Simulation summary

Within vdW-DF3-opt2, the (100) face of RbLiBr2 (Immm) (slab thickness = 10.7 Å) (remark: doubtful: it includes the strain energy of another functional's geometry) is found to have a surface formation energy of 0.31 J m⁻².
The (100) face of Nb2WMo6 (C2/m) (slab thickness = 12.1 Å) was studied in r²SCAN, where its work function equals 3.90 eV.
Within mBEEF, RhAg2In (P4/mmm) is found to have a N(E) within ~0.4 eV of EF of 0.273 states/eV per atom.
Cu2Al3 (P-3m1) was studied in LDA, where its N(E) within ~0.2 eV of EF equals 0.270 states/eV per atom.
Within HSE, a Lu dopant on a La site (7-fold site) in La3BiO7 (Cmcm) (substituted fraction x = 1/12) is found to have a calculated largest spacing between adjacent energy levels near the Fermi level of 2.928 eV and a calculated occupied-unoccupied gap of 2.928 eV.
Within GGA-PBEsol, the (10-10) surface of Co (P6/mmm) (11.2 Å film) is found to have a surface formation energy of 2.60 J m⁻². When Co (phase not stated) is measured, the mean surface energy is 2.282 J/m² (high temperature, printed temperature unit doubtful).
An Au dopant on an Ag site (14-fold site) in LaAg8Cu4 (C2/m) (substituted fraction x = 1/16) was studied in GGA-PBEsol, where its energy of substitution equals -0.38 eV.
PtNi8 (I4/mmm) was studied in r²SCAN, where its magnetic moment equals 0.73 Bohr magnetons per atom.